tetragonal Sc3Ba4O10 (space group No. 139), La incorporated on the Ba sublattice (12-fold site), 1/8 substitution / MS-PBEl / density of states within about 0.4 eV of the Fermi level: 0.895 states/eV per atom
cubic perovskite Rh3ScB, neutral Rh self-interstitial, 35-site supercell / HSE06 hybrid DFT / density of states within about 0.4 eV of the Fermi level: 0.416 states/eV per atom
cubic Co3Si (space group No. 221) / TM / density of states within about 0.4 eV of the Fermi level: 1.325 states/eV per atom / spin polarisation near the Fermi level: -64.33 % / largest spin moment on one atom: 1.104 μB
rhombohedral MoZr3HfC5 (space group No. 160), B incorporated on the C sublattice (site 3 of 5), 1/15 substitution / r²SCAN+D3(BJ) / density of states within about 0.4 eV of the Fermi level: 0.244 states/eV per atom
orthorhombic ordered Ge0.5Si4.5C (space group No. 25), neutral vacant Si site (site 6 of 9), 48-site supercell / r²SCAN+D3(BJ)-ATM / density of states within about 0.4 eV of the Fermi level: 0.092 states/eV per atom
SrLaRu2Ge2 (space group P4mm), Hf substituting for La, 1 in 4 / r2SCAN meta-GGA / density of states within about 0.4 eV of the Fermi level: 0.601 states/eV per atom
orthorhombic Al4CuRu3 (space group No. 47), Ga incorporated on the Al sublattice (next to 6 Al and 8 Ru), 1/16 substitution / HSE06 hybrid DFT / density of states within about 0.4 eV of the Fermi level: 0.180 states/eV per atom
monoclinic InZr2S4 (space group No. 10), neutral vacant Zr site (site 1 of 2), 28-site supercell / MS1 / density of states within about 0.4 eV of the Fermi level: 0.027 states/eV per atom
monoclinic La6As2P3S (space group No. 12), neutral vacant As site, 36-site supercell / HSE03 / density of states within about 0.4 eV of the Fermi level: 0.304 states/eV per atom
Rh2Ni5Al7 (space group P2/m), neutral Ni-on-Al antisite (site 4 of 4), 28-atom cell / DFT (PBEsol) / density of states within about 0.4 eV of the Fermi level: 0.514 states/eV per atom
monoclinic NbCaSr2O6 (space group No. 14), neutral vacant O site (site 2 of 3), 40-site supercell / HISS / density of states within about 0.4 eV of the Fermi level: 0.502 states/eV per atom
orthorhombic PdCrAs (space group No. 62) / PBEsol+SOC / density of states within about 0.4 eV of the Fermi level: 0.362 states/eV per atom / largest spin moment on one atom: 3.023 μB / largest orbital moment on one atom, in size: 0.022 μB
hexagonal VMo3Se8 (space group No. 187), neutral vacant Mo site (site 1 of 2), 36-site supercell / rVV10 / density of states within about 0.4 eV of the Fermi level: 0.439 states/eV per atom / spin polarisation near the Fermi level: -9.46 % / largest spin moment on one atom: 0.933 μB
tetragonal Al2U3Si3 (space group No. 108) / MS0 / density of states within about 0.4 eV of the Fermi level: 1.629 states/eV per atom
tetragonal ZnNi3 (space group No. 139) / r2SCAN meta-GGA / density of states within about 0.4 eV of the Fermi level: 0.777 states/eV per atom / spin polarisation near the Fermi level: -50.42 % / largest spin moment on one atom: 0.512 μB
tetragonal In2IrCoFe2Ti2 (space group No. 115) / OFR2 / density of states within about 0.4 eV of the Fermi level: 0.419 states/eV per atom
monoclinic Au3YCa2 (space group No. 12), Hf incorporated on the Y sublattice, 1/4 substitution / HISS / density of states within about 0.4 eV of the Fermi level: 0.479 states/eV per atom
CaMg8Y3 (space group P3m1) / HSE06 hybrid DFT / density of states within about 0.4 eV of the Fermi level: 0.725 states/eV per atom
orthorhombic Pd3Se2 (space group No. 63) / r2SCAN meta-GGA / density of states within about 0.4 eV of the Fermi level: 0.589 states/eV per atom
TaRuCo2 (space group I4/mmm) / BEEF-vdW / density of states within about 0.4 eV of the Fermi level: 1.079 states/eV per atom
Hf2TaS4Se2 (space group P-1) / HSE12s / density of states within about 0.4 eV of the Fermi level: 0.239 states/eV per atom
RhPt3Al4 (space group R3), Zn substituting for Al (next to 6 Al, 5 Pt and 2 Rh), 1 in 16 / MS0 / density of states within about 0.4 eV of the Fermi level: 0.427 states/eV per atom
tetragonal Pb2AuCa (space group No. 129) / r²SCAN+SOC / density of states within about 0.4 eV of the Fermi level: 0.448 states/eV per atom
tetragonal Zn3AgTi12 (space group No. 123), Au incorporated on the Zn sublattice (site 2 of 2), 1/6 substitution / r²SCAN+SOC / density of states within about 0.4 eV of the Fermi level: 1.251 states/eV per atom
orthorhombic SnPd2SrAs (space group No. 42) / SOGGA / density of states within about 0.4 eV of the Fermi level: 0.479 states/eV per atom
orthorhombic ordered Sc3Te0.5Se0.5 (space group No. 38) / DFT (PBEsol) / density of states within about 0.4 eV of the Fermi level: 1.098 states/eV per atom / shear modulus (Hill average): 41.37 GPa / Young's modulus (Hill average): 104.3 GPa / highest zone-centre vibration of the computed cell: 259.8 cm⁻¹ / energy of mixing from Sc3Se and Sc3Te in the Cmcm structure: 6.550 meV/atom / Poisson's ratio (Hill average): 0.261
hexagonal InAuMg (space group No. 189), neutral H in an interstitial position, 27-site supercell / DFT (PBEsol) / density of states within about 0.4 eV of the Fermi level: 0.311 states/eV per atom
orthorhombic ordered Hf1.5Ti0.5NiSi2 (space group No. 38) / r2SCAN meta-GGA / density of states within about 0.4 eV of the Fermi level: 0.405 states/eV per atom / shear modulus (Hill average): 104.4 GPa / Young's modulus (Hill average): 259.8 GPa / energy of mixing from Ti2NiSi2 and Hf2NiSi2 in the P4/mbm structure: 0.781 meV/atom / Poisson's ratio (Hill average): 0.245 / longitudinal speed of sound in a polycrystal: 5.870 km/s
KTlAu2Te2 (space group P-3m1), neutral Au vacancy, 24-atom cell / DFT (PBEsol) / density of states within about 0.4 eV of the Fermi level: 0.186 states/eV per atom
trigonal Zn2Ni3Hf (space group No. 164), In incorporated on the Zn sublattice (next to 3 Hf, 8 Ni and 3 Zn), 1/12 substitution / DFT-LDA / density of states within about 0.4 eV of the Fermi level: 0.594 states/eV per atom
tetragonal Ga3Mg (space group No. 139) / r²SCAN+D4 / density of states within about 0.4 eV of the Fermi level: 0.321 states/eV per atom
monoclinic Ga9Ir2Y3 (space group No. 12), neutral Y-on-Ir antisite defect, 28-site supercell / HSE06 hybrid DFT / density of states within about 0.4 eV of the Fermi level: 0.264 states/eV per atom